First-principles data

We ran r²SCAN+rVV10 on the band of the Al-O stretch of O bonded to Al and Hf (mixed with the Hf-O stretch of OH bonded to Hf; one mode per cell) at the reacting site after the step Hf-O-H* + AlMe3 → Hf-O-AlMe2* + CH4 (earlier: HfCl4 binds at O-H and loses Cl as HCl, then H2O replaces the grafted group's Cl with OH, releasing HCl (three times)) on (101) surface of α-cristobalite SiO₂ with 4.9 Q³ silanols/nm² (1.6 nm² cell) (remark: the product may have lower forms; less sure, as it couples to atoms that were held) and found that its relative contribution of the named vibration to the band is 30 %.

We ran r²SCAN+rVV10 on the band of the Hf-O stretch of OH bonded to Hf (mixed with the torsion of OH bonded to Hf; one mode per cell) at the reacting site before the step O-H* + SiMe3Cl → O-SiMe3* + HCl on hydroxylated monoclinic HfO2(-111), with 2.3 terminal OH and 2.3 bridging OH per nm² (1.3 nm² cell) and found that its relative contribution of the named vibration to the band is 75 %.

When the band of the scissor of GeH2 bonded to two Ge (mixed with the scissor of GeH2 bonded to Ge; one mode per cell) at the reacting site after the step Ge2H6(g) → Ge2H5* + H* (at the two atoms of one dimer (bare Ge and bare Ge)) on clean Si(001)-(2×1) surface (2.4 nm² cell) is calculated with r²SCAN+rVV10 (remark: the product may have lower forms), the relative contribution of the named vibration to the band is 76 %.

When the band of the bend of NH bonded to two Si (mixed with the rock of NH2 bonded to Si; the lower in wavenumber of 2 such; one mode per cell) at the reacting site before the step N-MoF5* + NH3 → N-MoF4(NH2)* + HF (earlier: MoF6 binds at N-H and loses F as HF; one surface proton had also moved) on β-Si₃N₄(0001) functionalized with NH₂ at 6.0/nm² and NH at 6.0/nm² (1.5 nm² cell) is calculated with r²SCAN+rVV10, the relative contribution of the named vibration to the band is 44 %.